Computed values

- Cu lattice self-diffusion: r2SCAN+rVV10 (remark: the same calculation in r2SCAN missed its lab check) migration barrier of the Cu vacancy 0.83 eV, migration barrier of the Cu self-interstitial 0.14 eV